Calculations on tellurium at the sulfur position (TeS) (next to 2 La and 4 Y) in La₃Y₅S₈ (space group R3̄m) (1 in 16) with DFT-HSE06 yield a substitutional energy of 1.6 eV.
Calculations on SrAlGa5 (space group P4mm) with DFT-PBEsol (remark: doubtful: the cell and its end members may not have kept one structure) yield an alloy formation enthalpy from the P4/mmm parent compounds SrGa₆ and SrAl₆ of 7.103 meV atom⁻¹.
Calculations on the (100) surface of Pd3Te2 (space group Cmcm) (7.8 Å film) with BEEF-vdW yield an E_vac − EF of 4.9 eV.
Calculations on antimony at the bismuth position (SbBi) in Cu₂BiO₄ (space group C2/c) (1 in 4) with DFT-PBEsol (remark: doubtful: it relaxed to a cell whose proportions differ from the given one's by over 8%) yield a DOS within ~0.4 eV of EF of 0.455 states/eV per atom, a near-EF spin polarization of 4.54 %, a total spin magnetic moment of the cell of 2.127 μ_B and a largest single-site spin moment (m_max) of 0.317 μ_B.
With DFT-r2SCAN, we obtain for ZrWSi (space group Pnma) a formation enthalpy of -0.7 eV atom⁻¹.
With SG4, we obtain for the (010) surface of HfNbCoSi2 (space group C2/m) (7.6 Å film) (remark: doubtful: it includes the strain energy of another functional's geometry) a γ_surf of 2.8 J m⁻².
Calculations on germanium at the gallium position (GeGa) in AgCd₂GaSe₄ (space group I4̄2m) (1 in 5) with DFT-HSE06 yield a computed largest eigenvalue gap in the neighborhood of the Fermi level of 0.820 eV and a largest single-site spin moment (m_max) of 0.087 μ_B. Experimentally, undoped AgCd2GaSe4 (phase not stated) has a band gap of 1.74 eV (77 K, approximate value).
Calculations on Li₂BaP₂ (space group Fmmm) with r2SCANh (remark: doubtful) yield a computed bandgap energy of 1.0 eV.
Calculations on Ag substituting for Cu in HfCu2 (space group P6/mmm) (1 in 24) with r2SCAN+SOC yield a DOS within ~0.4 eV of EF of 0.521 states/eV per atom.
Calculations on calcium at the lanthanum position (CaLa) in LaMnF₅ (space group C2/c) (1 in 4) with DFT-r2SCAN (remark: not the ground state) yield a total spin magnetic moment of the cell of 19 μ_B and a largest single-site spin moment (m_max) of 4.143 μ_B.
With DFT-PBEsol, we obtain for Y2Se2Te (space group Immm) a lowest zone-centre optic mode frequency (negative when imaginary) of 35.33 cm^-1.
Calculations on La₂Ru₃RhSi₂P₂ (space group C2) with DFT-r2SCAN yield a DOS within ~0.4 eV of EF of 0.396 states/eV per atom and an alloy formation enthalpy from the I4mm parent compounds LaRu₂SiP and LaRh₂SiP of -5.376 meV atom⁻¹.
Calculations on the (010) surface plane of ordered Mg₀.₂₅Cd₀.₇₅S₀.₂₅Se₀.₇₅ (space group Cm) (6.4 Å film) with PBEsol+D3(BJ) yield an ionization potential (IP) of 6.0 eV.
Calculations on a neutral O interstitial in SrScPt2Zn (space group I-4m2) (25-atom cell) with optB88-vdW yield a DOS within ~0.4 eV of EF of 0.474 states/eV per atom.
With DFT-PBEsol, we obtain for the (100) surface plane of Fe₆Ga₂Al (space group C2/m) (5.9 Å film) a net magnetic moment μ of 1.6 μB per atom.
Calculations on a neutral silver-on-zinc antisite defect (AgZn) in Sc₄Ag₂ZnAl (space group R3̄m) (32-atom cell) with DFT-r2SCAN yield an average outward displacement of the defect's nearest neighbors of 0.027 Å and a displacement d_max of the most displaced host atom of 0.029 Å.